First-principles data

## am-InGaZnO₄, O atom (bonded to 1 In and 3 Ga at 1.85 to 2.17 Å), undefected host, quenched structure no. 5
LAK on r2SCAN geometries results
remark: such values missed their lab check; a learned potential made the glass; the sign means little, as η is near 1
¹⁷O NMR quadrupolar coupling parameter C_Q: 2.83 MHz

## dissociation step *CHOH → *CH + *OH on the (0001) facet of Co
harmonic transition-state theory on r2SCAN+rVV10//rev-vdW-DF2 results
remark: the same calculation in rev-vdW-DF2 missed its lab check on barriers
log10(k_f/s⁻¹) at 200 °C: 6.6
log10(k_f/s⁻¹) at 300 °C: 7.8
log10(k_f/s⁻¹) at 400 °C: 8.6
log10 of the reverse reaction rate per site in s⁻¹ at unit coverages and 300 °C: -2.1

## CH₂CN(ads) → CHCN(ads) + H(ads) on the Cu(111) surface
harmonic transition-state theory on RPBE//rev-vdW-DF2 results
log10(k_f/s⁻¹) at 200 °C: -3.0
log10(k_f/s⁻¹) at 300 °C: -0.2
log10(k_f/s⁻¹) at 400 °C: 1.7
log10 of the reverse reaction rate per site in s⁻¹ at unit coverages and 300 °C: 6.6

## gas-phase dissociative electron attachment e⁻ + GaMe(SH) → Ga(SH) + CH3⁻
CCSD(T)//ωB97X-D3(BJ) results
remark: not checked against measurements
thermochemical reaction threshold ΔE(0 K): 1.06 eV